* K₂BaS₂ (P3̄m1, no. 164): r²SCAN+D3(BJ) (remark: doubtful) hole mass (harmonic mean over directions) 2.640 m_e
* Zr₃Si₃N₈ (P6̄, no. 174), on the lattice of Ge3Si3N8: PBE (remark: doubtful) hole mass (harmonic mean over directions) 0.715 m_e
* Mo₄Se₅S₃ (Cm, no. 8), +1% uniaxial strain along [010], other dimensions held: GFN1-xTB (tight binding) hole mass (harmonic mean over directions) 1.258 m_e, energy relative to the unstrained cell 0.801 meV/atom, uniaxial stress, positive in tension 1.311 GPa
* rhombohedral BaTiO3 (R3m), +1.6% biaxial strain in the (10-10) plane, other dimensions held: WC (remark: doubtful) hole mass (harmonic mean over directions) 1.335 m_e
* AuNaC₂N₂ (R3̄, no. 148), at 2.5 GPa: optB88-vdW (remark: doubtful) hole mass (harmonic mean over directions) 0.251 m_e
* Ba3ZrTi2O9 (Amm2), +2% biaxial strain in the (001) plane: PBEsol (remark: doubtful) hole mass (harmonic mean over directions) 1.392 m_e
* Al₈P₇As (Cm, no. 8), +2% biaxial strain in the (010) plane: PBEsol (remark: doubtful) hole mass (harmonic mean over directions) 0.371 m_e
* SnTiBa₂O₆ (Pmm2, no. 25), -1.2% biaxial strain in the (100) plane: PBE (remark: doubtful) hole mass (harmonic mean over directions) 1.108 m_e
* AlB₃N₄ (P4̄m2, no. 115), +1.5% biaxial strain in the (110) plane: r2SCAN hole mass (harmonic mean over directions) 0.753 m_e, energy relative to the unstrained cell 6.186 meV/atom, mean in-plane stress, positive in tension 9.745 GPa
* vacancy-ordered double perovskite PbCs₂Cl₆: RPBE (remark: doubtful) hole mass (harmonic mean over directions) 2.230 m_e
* 1T-HfS₂ (P3̄m1, no. 164), -1.5% biaxial strain in the (0001) plane: LDA hole mass (harmonic mean over directions) 0.567 m_e, energy relative to the unstrained cell 5.739 meV/atom, mean in-plane stress, positive in tension -2.808 GPa
* Zn2Ga3AlO8 (R-3m): PBEsol+U hole mass (harmonic mean over directions) 2.101 m_e
* InSc₅Y₂N₈ (C222, no. 21): LDA hole mass (harmonic mean over directions) 0.355 m_e
* CdZnS2 (P3m1), +1% biaxial strain in the (0001) plane, other dimensions held: mBJ hole mass (harmonic mean over directions) 0.747 m_e
* CdHgBe2Se4 (P3m1): PBE hole mass (harmonic mean over directions) 0.278 m_e
* ZnMg₃O₄ (Pm3̄m, no. 221), +0.75% shear strain between [001] and [110]: PBE (remark: doubtful) hole mass (harmonic mean over directions) 0.817 m_e
* GaIn₂AlAs₄ (P4̄2m, no. 111): PBEsol (remark: doubtful: the gap is so narrow that the bands may be inverted) hole mass (harmonic mean over directions) 0.051 m_e
* WO₃ (Pbca, no. 61), +2% uniaxial strain along [001]: LAK (remark: doubtful) hole mass (harmonic mean over directions) 1.710 m_e
* TiZrPb₂O₆ (Amm2, no. 38): PBE hole mass (harmonic mean over directions) 0.573 m_e
* PbSe, free-standing 2D crystal, -1% uniaxial strain in its plane, at right angles to a shortest lattice vector: revPBE hole mass (harmonic mean over directions) 0.121 m_e
* SnSi₄C₅ (Imm2, no. 44): mBJ (remark: doubtful) hole mass (harmonic mean over directions) 0.641 m_e
* Ge₂NF (Pmn2₁, no. 31): rev-vdW-DF2 hole mass (harmonic mean over directions) 0.729 m_e
* KLiBr₂ (P4/mmm, no. 123): PBE hole mass (harmonic mean over directions) 2.463 m_e
* ScHO2 (Cmc21), at 2 GPa: LDA (remark: doubtful) hole mass (harmonic mean over directions) 1.087 m_e
* gamma-Sn₃N₄, at 3 GPa: LDA (remark: doubtful) hole mass (harmonic mean over directions) 0.822 m_e
* TaScCl₈ (P2, no. 3), +4.5% shear strain between [010] and [100]: PBE+D3(BJ) (remark: doubtful) hole mass (harmonic mean over directions) 2.170 m_e
* MoSnNa₂O₆ (R3̄, no. 148): PBEsol hole mass (harmonic mean over directions) 3.027 m_e
* AuNaF₄ (I4/mcm, no. 140), -1% biaxial strain in the (110) plane: PBEsol (remark: doubtful) hole mass (harmonic mean over directions) 2.155 m_e
* WBi₂O₆ (Cmce, no. 64), +1% uniaxial strain along [001]: PBEsol (remark: doubtful) hole mass (harmonic mean over directions) 1.617 m_e
* Ti₂BiNaO₆ (C2/m, no. 12), +2% biaxial strain in the (100) plane: LDA (remark: doubtful) hole mass (harmonic mean over directions) 1.246 m_e
* Na₃HI₂ (P4/mmm, no. 123): PBE+D3(BJ) hole mass (harmonic mean over directions) 1.380 m_e, elastic constant C11 30.13 GPa, elastic constant C12 9.98 GPa, elastic constant C13 1.32 GPa, elastic constant C33 21.91 GPa
* Ge₃N₄ (P31c, no. 159), +3.6% uniaxial strain along [0001]: PBEsol (remark: doubtful) hole mass (harmonic mean over directions) 1.521 m_e